Computed values

Compound, Space group, Functional, Shear modulus [GPa], E-modulus [GPa]
ScHf3Be4Ge4, P-6m2, GGA-PBEsol, 109, 258
BaScSb, P4/nmm, r2SCAN+rVV10, 21, 53
ZnSi8S, R3m, r²SCAN, 60, 147
WRuOs, Ama2, r²SCAN, 168, 436